Calculated properties

compound	symmetry	system	theory	remark	result	observed
Ta6Mg3O11	P-3m1, trigonal	point defect P_O (next to 4 Ta), 1 in every 22 substituted	DFT (r2SCAN)	-	a 6.125 Å; c-axis lattice parameter 7.522 Å; avg. dopant–NN distance (4 neighbors) 2.316 Å; change in average atomic volume 2.738 %	-
RuZrBa2O6	I4/mmm, tetragonal	-	DFT (r2SCAN)	-	a 5.795 Å; c-axis lattice parameter 8.194 Å	-
Cu4Ni3Co	P-4m2, tetragonal	point defect Fe_Co, 1 in every 4 substituted	DFT (r2SCAN)	-	a 3.559 Å; c-axis lattice parameter 6.986 Å; avg. dopant–NN distance (12 neighbors) 2.507 Å; change in average atomic volume 0.127 %	-
chalcopyrite SnZnAs2	-	-	DFT (r2SCAN)	-	a 5.871 Å; c-axis lattice parameter 11.74 Å	a = 5.851, c = 11.704 Å (chalcopyrite, 298 K)
AlGaTa4C2	P-6m2, hexagonal	point defect P_C, 1 in every 8 substituted	DFT (r2SCAN)	-	a 3.129 Å; c-axis lattice parameter 13.77 Å; avg. dopant–NN distance (6 neighbors) 2.325 Å; change in average atomic volume 2.563 %	-
corundum-type Ti2O3	R-3c	Re substituting for Ti, 1 in 16	DFT (r2SCAN)	-	a 5.038 Å; c-axis lattice parameter 14.08 Å; avg. dopant–NN distance (6 neighbors) 2.081 Å; change in average atomic volume -0.006 %	-
AgSr2GeSi2	Fmmm, orthorhombic	-	DFT (r2SCAN)	-	a 8.536 Å; b 9.279 Å; c-axis lattice parameter 14.75 Å	-
VPdNi4	F-43m	Au substituting for Pd, 1 in 4	DFT (PBEsol)	-	a 6.521 Å; avg. dopant–NN distance (16 neighbors) 2.752 Å; change in average atomic volume 0.684 %	-
Zn5HgS6	P3m1, trigonal	-	DFT (r2SCAN)	-	a 3.857 Å; c-axis lattice parameter 19.13 Å	-
Ca2FeSbO6	P21/c	-	hybrid DFT (HSE06)	not the ground state	a 5.423 Å; b 5.547 Å; c-axis lattice parameter 9.431 Å	-
GaTi7N2	Fm-3m, cubic	point defect H_N, 1 in every 8 substituted	DFT (r2SCAN)	-	a 8.247 Å; avg. dopant–NN distance (6 neighbors) 2.038 Å; change in average atomic volume -0.315 %	-
Bi2CuCsS4	Cmcm, orthorhombic	-	DFT (r2SCAN)	-	a 4.081 Å; b 14.21 Å; c-axis lattice parameter 14.45 Å	-
La4SbTe2Se	P2/m, monoclinic	-	DFT (r2SCAN)	-	a 7.832 Å; b 4.527 Å; c-axis lattice parameter 7.911 Å; theoretical density 6.346 g/cm^3; mean NN distance 3.159 Å; mean Se–neighbor distance (6 nearest neighbors) 3.106 Å	-
Pt3Rh	Pm-3m, cubic	-	DFT (r2SCAN)	-	a 3.906 Å	-
InCaO2Cl	C2/m, monoclinic	-	hybrid DFT (HSE06)	-	a 11.18 Å; b 3.943 Å; c-axis lattice parameter 8.657 Å; theoretical density 4.001 g/cm^3; mean NN distance 2.263 Å; lattice angle β of the conventional cell 104.6 °	-
GaZnTa4C2	P-6m2, hexagonal	point defect Ge_Ga, 1 in every 4 substituted	DFT (r2SCAN)	-	a 3.119 Å; c-axis lattice parameter 13.49 Å; avg. dopant–NN distance (12 neighbors) 2.950 Å; change in average atomic volume -0.020 %	-
LaRuGe3	I4mm	Si substituting for Ge (5-fold site), 1 in 15	DFT (r2SCAN)	-	a 4.429 Å; c-axis lattice parameter 10.11 Å; avg. dopant–NN distance 2.299 Å; change in average atomic volume -0.596 %	-
ordered In0.5Al0.5O	R-3m, rhombohedral	-	DFT (r2SCAN)	-	a 2.897 Å; c-axis lattice parameter 19.35 Å	-
SnCa2O4	Pbam, orthorhombic	point defect Rh_Ca, 1 in every 8 substituted	DFT (PBEsol)	-	a 5.705 Å; b 9.639 Å; c-axis lattice parameter 3.252 Å; avg. dopant–NN distance (7 neighbors) 2.393 Å; change in average atomic volume -1.062 %	-
TaSr3LiO6	R-3c, rhombohedral	point defect Cd_Li, 1 in every 4 substituted	DFT (r2SCAN)	-	a 9.809 Å; c-axis lattice parameter 11.46 Å; avg. dopant–NN distance (6 neighbors) 2.483 Å; change in average atomic volume 2.485 %	-
Al5Rh6Mn	Cmmm, orthorhombic	-	DFT (r2SCAN)	-	a 4.223 Å; b 12.67 Å; c-axis lattice parameter 5.981 Å; theoretical density 8.377 g/cm^3; mean NN distance 2.569 Å; closest atom–atom distance 2.560 Å	-
Zr2HfS6	R-3, rhombohedral	point defect Ta_Hf, 1 in every 4 substituted	r2SCAN+D3(BJ)	-	a 6.284 Å; c-axis lattice parameter 17.57 Å; avg. dopant–NN distance (6 neighbors) 2.465 Å; change in average atomic volume -1.554 %	-
Sn2ZnAg6	Immm, orthorhombic	-	DFT (r2SCAN)	-	a 3.088 Å; b 8.033 Å; c-axis lattice parameter 14.05 Å; theoretical density 9.055 g/cm^3; mean NN distance 2.756 Å; closest atom–atom distance 2.729 Å	-
CsBrF6	R-3m	-	DFT (r2SCAN)	-	a 5.735 Å; c-axis lattice parameter 15.52 Å	-
monoclinic TaBiBa2O6	-	-	DFT (PBEsol)	-	a 10.39 Å; b 6.008 Å; c-axis lattice parameter 6.086 Å	-
Ba3SrNb2O9	P-3m1	Cr substituting for Nb, 1 in 4	hybrid DFT (HSE06)	-	a 5.888 Å; c-axis lattice parameter 7.651 Å; avg. dopant–NN distance (3 neighbors) 1.724 Å; change in average atomic volume -2.062 %	-
Fe6IrSn	C2/m	-	DFT (r2SCAN)	-	a 7.276 Å; b 4.203 Å; c-axis lattice parameter 7.376 Å; theoretical density 10.07 g/cm^3; mean NN distance 2.536 Å; mean Sn–neighbor distance (8 nearest neighbors) 2.633 Å	-
Ca2Cs4Cl4IBr3	Amm2, orthorhombic	-	hybrid DFT (HSE06)	-	a 7.721 Å; b 7.722 Å; c-axis lattice parameter 18.56 Å; theoretical density 3.362 g/cm^3; mean NN distance 3.079 Å; mean Ca–neighbor distance (6 nearest neighbors) 2.809 Å	-
TiSnS2Se2	C2/m	-	r2SCAN+D3(BJ)	-	a 13.68 Å; b 3.603 Å; c-axis lattice parameter 6.402 Å; theoretical density 4.646 g/cm^3; mean NN distance 2.534 Å; mean Ti–neighbor distance (6 nearest neighbors) 2.508 Å	-
Al3P2Sb	P-4m2	-	DFT (r2SCAN)	-	a 4.039 Å; c-axis lattice parameter 17.08 Å	-
InGaAs2	Amm2	-	DFT (PBEsol)	-	a 16.56 Å; b 5.494 Å; c-axis lattice parameter 5.563 Å; theoretical density 6.581 g/cm^3; mean NN distance 2.626 Å; closest atom–atom distance 2.499 Å	-
CaMg2Co9	R-3m	-	DFT (PBEsol)	-	a 4.827 Å; c-axis lattice parameter 23.19 Å	-